Crystal & System & Theory & Remark & Electron capture cross section by direct multiphonon emission at 300 K for the defect in charge state +1 [cm²] & Electron capture cross section by direct multiphonon emission at 150 K for the defect in charge state +1 [cm²] & Electron capture cross section by direct multiphonon emission at 450 K for the defect in charge state +1 [cm²] & Direct multiphonon electron capture coefficient at 300 K for the defect in charge state +1 [cm³/s] & Thermal activation energy of σ_n near 300 K, electron capture at q = +1 [eV] \\
\hline
baddeleyite-type hafnium dioxide & molybdenum interstitial defect, total magnetic moment 1 μB for q = +1 and 0 μB for q = 0 & HSE06 + one-dimensional multiphonon theory & the spin is unsure; other routes probably dominate; such values missed their lab check badly, and real capture can be far faster & 1.9e-15 & 2.3e-15 & 2e-15 & 1.8e-08 & 0.00 \\